Calculated properties

CsCl-type ruthenium monosilicide (#221), Rh_Si center, site fraction 1/16 by PBEsol+DMFT → max. long-lived d moment (PM state) 0.148 μ_B, max. instantaneous d moment 1.418 μ_B
Ti3Ga2O (#213), Al_Ga center, site fraction 1/8 by PBEsol+DMFT → max. long-lived d moment (PM state) 0.122 μ_B, max. instantaneous d moment 1.592 μ_B
YFeIn5 (#47) by PBEsol+DMFT → max. long-lived d moment (PM state) 1.076 μ_B, max. instantaneous d moment 1.999 μ_B
alpha-copper(II) pyrovanadate(010) surface, film 15.2 angstroms in thickness by PBEsol+DMFT (remark: not the ground state) → max. long-lived d moment (PM state) 0.919 μ_B, max. instantaneous d moment 0.981 μ_B
ScMnAl (#74), Sc_Al^{×} center, 36 atoms/cell by PBEsol+DMFT → max. long-lived d moment (PM state) 1.525 μ_B, max. instantaneous d moment 2.492 μ_B
NbMoCo4 (P-3m1) by PBEsol+DMFT → max. long-lived d moment (PM state) 0.352 μ_B, max. instantaneous d moment 1.788 μ_B, quasi-particle mass in units of the bare band mass 1.430
Mn4FeAl5 (P4/mmm) by PBEsol+DMFT → max. long-lived d moment (PM state) 2.269 μ_B, max. instantaneous d moment 2.766 μ_B
TiVZn4(110) surface (#123), film 3.8 angstroms in thickness by PBEsol+DMFT → max. long-lived d moment (PM state) 1.311 μ_B, max. instantaneous d moment 2.369 μ_B, quasi-particle mass in units of the bare band mass 2.098
KFeFCl2 (#123) by PBEsol+DMFT → max. long-lived d moment (PM state) 3.874 μ_B, max. instantaneous d moment 3.890 μ_B
zinc-blende aluminium phosphide (#216), substitutional vanadium on the aluminum site, site fraction 1/27 by PBEsol+DMFT → max. long-lived d moment (PM state) 2.159 μ_B, max. instantaneous d moment 2.500 μ_B
hexagonal indium(III) nitride, Mn_In center, 4.17% Mn doping by PBEsol+DMFT → max. long-lived d moment (PM state) 3.780 μ_B, max. instantaneous d moment 3.913 μ_B
BaMnWO6(11-20) surface (#149), film 5.1 angstroms in thickness by PBEsol+DMFT → max. long-lived d moment (PM state) 2.881 μ_B, max. instantaneous d moment 3.103 μ_B
Co4ZnGa3(110) surface (#123), film 4.0 angstroms in thickness by PBEsol+DMFT → max. long-lived d moment (PM state) 0.830 μ_B, max. instantaneous d moment 1.542 μ_B, quasi-particle mass in units of the bare band mass 2.406
ZrRu2Ge2 (I4/mmm) by PBEsol+DMFT → max. long-lived d moment (PM state) 0.047 μ_B, max. instantaneous d moment 1.448 μ_B, quasi-particle mass in units of the bare band mass 1.083
Ta2TiO6 (P42/mnm), neutral Ta-on-Ti antisite, 36-atom cell by PBEsol+DMFT → max. long-lived d moment (PM state) 0.950 μ_B, max. instantaneous d moment 1.391 μ_B
TiAl3Ir4Co16 (#215) by PBEsol+DMFT → max. long-lived d moment (PM state) 0.712 μ_B, max. instantaneous d moment 1.597 μ_B, quasi-particle mass in units of the bare band mass 1.942
Heusler Mn2VAl (#225) by PBEsol+DMFT → max. long-lived d moment (PM state) 0.891 μ_B, max. instantaneous d moment 2.143 μ_B, quasi-particle mass in units of the bare band mass 2.019
trivanadium tetrasulfide (#176), Cl_S center (4-fold site), 12.5% Cl doping by PBEsol+DMFT → max. long-lived d moment (PM state) 0.410 μ_B, max. instantaneous d moment 1.871 μ_B
Rb2CaNiF6 (#225), Ga_Ni center, site fraction 1/4 by PBEsol+DMFT → max. long-lived d moment (PM state) 1.954 μ_B, max. instantaneous d moment 1.966 μ_B
ScFeGe (#129), Sc_Ge^{×} center, 24 atoms/cell by PBEsol+DMFT → max. long-lived d moment (PM state) 1.728 μ_B, max. instantaneous d moment 2.307 μ_B
MgCo2B2(100) surface (#139), film 5.1 angstroms in thickness by PBEsol+DMFT → max. long-lived d moment (PM state) 0.214 μ_B, max. instantaneous d moment 1.412 μ_B, quasi-particle mass in units of the bare band mass 1.400
tetragonal MnRh2Sb(100) surface, film 4.1 angstroms in thickness by PBEsol+DMFT → max. long-lived d moment (PM state) 4.184 μ_B, max. instantaneous d moment 4.248 μ_B
Ba3LaFe2O9 (#164), V_Fe^{×} center, 30 atoms/cell by PBEsol+DMFT → max. long-lived d moment (PM state) 3.012 μ_B, max. instantaneous d moment 3.261 μ_B
TiCoNiCu (#99) by PBEsol+DMFT → max. long-lived d moment (PM state) 0.276 μ_B, max. instantaneous d moment 1.608 μ_B, quasi-particle mass in units of the bare band mass 1.522